RPBE//rev-vdW-DF2 run on NH adsorbed on Al-terminated NiAl(100) (remark: the same calculation in rev-vdW-DF2 missed its lab check) finished: formation energy ΔEf with respect to gaseous NH3 and H2 = -0.52 eV
rev-vdW-DF2 run on CH2CH2OH adsorbed on the Rh(111) surface with 1.9 preadsorbed Cp ligands per nm², surface cell area 1.57 nm² (remark: this method missed its lab check on clean surfaces) finished: formation energy E_f with respect to gaseous CH4, H2O and H2 = 1.54 eV
r2SCAN run on gallium vacancy near the heterointerface of pseudomorphic Al0.25Ga0.75N grown on GaN(0001), 3.5 Å into the Al0.25Ga0.75N from interface 2, the N face, (000-1), of GaN against Al0.25Ga0.75N, at a site bonded to 4 N, Fermi level at the VBM of GaN, against α-Ga (remark: one site in one model; the defect moves or rebonds away from this site; includes a wider rearrangement of the stack; not checked against measurements) finished: formation energy for a defect charge of +4 = 8.09 eV, formation energy for a defect charge of +3 = 7.59 eV, formation energy for a defect charge of +2 = 7.94 eV
optB88-vdW//rev-vdW-DF2 run on SiH2CH3 adsorbed on Si-terminated tetragonal MoSi2(112) precovered with 4.0 N(CH3)2 per nm², 1.24 nm² cell (remark: the same calculation in rev-vdW-DF2 missed its lab check on clean surfaces) finished: formation energy E_f with respect to gaseous CH4, SiH4 and H2 = -0.13 eV, E_ads − E_ads(clean surface), positive if weaker = 0.53 eV
r2SCAN run on near-interfacial C atom occupying one Si site in a stack of SiO2 on the polar planes of 4H-SiC, 5.2 Å into the amorphous SiO2 from interface 2, the C face, (000-1), of 4H-SiC against SiO2, at a site bonded to 4 O, Fermi level at the VBM of 4H-SiC, against graphite and Si (remark: one site in one model; not checked against measurements) finished: formation energy for a defect charge of +1 = 8.32 eV, formation energy for a defect charge of 0 = 7.80 eV, formation energy for a defect charge of -1 = 12.40 eV
r²SCAN+rVV10//rev-vdW-DF2 run on HCOO/Ir(100) (remark: the same calculation in rev-vdW-DF2 missed its lab check) finished: formation energy E_f with respect to gaseous H2O, CH4 and H2 = 1.04 eV
HISS run on interstitial O near the interface of amorphous Al2O3 on amorphous In3GaZn2O8, 1.3 Å into the amorphous Al2O3 from interface 1, bonded to 2 O at charge +2, bonded to 3 Al at charge -2, Fermi level at the VBM of amorphous In3GaZn2O8, against O2 molecules (remark: one site in one model; the defect moves or rebonds away from this site; its depth differs with its charge; not checked against measurements) finished: formation energy for a defect charge of -1 = 4.49 eV, formation energy for a defect charge of -2 = 6.25 eV
r²SCAN+rVV10//rev-vdW-DF2 run on CH3O adsorbed on Mo(321) precovered with 1.2 C6H6 per nm², 1.67 nm² cell (remark: the same calculation in rev-vdW-DF2 missed its lab check on clean surfaces) finished: formation energy E_f with respect to gaseous CH4, H2O and H2 = -0.88 eV
HSE06 run on O vacancy in amorphous In2O3 (in cells of 150 atoms), mean over sites, Fermi level at the conduction band minimum, against ½O2 (remark: a learned potential made the glass; not checked against measurements) finished: energy of formation for charge state +2 = 1.28 eV
r²SCAN+rVV10//rev-vdW-DF2 run on SiHI2 adsorbed on Ru/Si-terminated CsCl-type RuSi(110) precovered with 2.1 tmm per nm², 0.97 nm² cell, tmm: trimethylenemethane (remark: the same calculation in rev-vdW-DF2 missed its lab check on clean surfaces) finished: formation energy E_f with respect to gaseous HI, SiH4 and H2 = -3.62 eV, E_ads − E_ads(clean surface), positive if weaker = 0.03 eV
r2SCAN run on interstitial O atom in the vicinity of the a-Al2O3/a-SiO2 interface, 3.4 Å into the amorphous Al2O3 from interface 1, bonded to 1 O + 1 Si at charge +1, bonded to 2 Si at charge -2, Fermi level at the VBM of amorphous Al2O3, against O2 molecules (remark: one site in one model; includes a wider rearrangement of the stack; the defect moves or rebonds away from this site; not converged with the cell's size; an unsure charge correction; not checked against measurements) finished: formation energy for a defect charge of -2 = 2.10 eV
rev-vdW-DF2 run on COOH adsorbed on Ru(0001) precovered with 2.9 tmm per nm², 1.02 nm² cell, tmm: trimethylenemethane (remark: this method missed its lab check on clean surfaces) finished: formation energy E_f with respect to gaseous H2O, CH4 and H2 = 1.40 eV, E_ads − E_ads(clean surface), positive if weaker = 0.39 eV
HSE06 run on fluorine interstitial (F_i) in amorphous In-Zn oxide with In:Zn = 2:1, site where it relaxes to a fluoride ion in charge state -1, d(F–Zn) = 1.95, 2.47 Å, d(F–In) = 2.30 Å, EF = E_CBM, μ_F = ½E(F2) (remark: a learned potential made the glass; not checked against measurements; one site in one model; includes a lasting rearrangement of the glass) finished: energy of formation for charge state -1 = -3.04 eV
HISS run on interstitial H near the interface of amorphous HfO2 on monolayer WS2, 5.6 Å into the amorphous HfO2 from interface 2, bonded to 1 O at charge +1, bonded to 3 Hf at charge -1, Fermi level at the VBM of monolayer WS2, against H2 molecules (remark: one site in one model; its depth differs with its charge; not checked against measurements) finished: formation energy for a defect charge of +1 = -2.29 eV
r2SCAN run on H_i near the m-ZrO2(001)/a-SiO2 interface, a-SiO2 at 6.8 Å from interface 2, q = +1 with 1 bonded O, q = -1 with 1 bonded Si, Fermi level at EV of monoclinic ZrO2, against gas-phase H2 molecules (remark: one site in one model; its depth differs with its charge; not checked against measurements) finished: formation energy for a defect charge of +1 = -1.80 eV
HISS run on interstitial hydrogen near the interface between SiO2 and Ge(001), 5.6 Å into the amorphous SiO2 from interface 2, bonded to 1 O at charge +1, bonded to 1 Si at charge -1, Fermi level at the VBM of Ge, against H2 molecules (remark: one site in one model; not checked against measurements) finished: formation energy for a defect charge of 0 = 2.49 eV, formation energy for a defect charge of -1 = 2.78 eV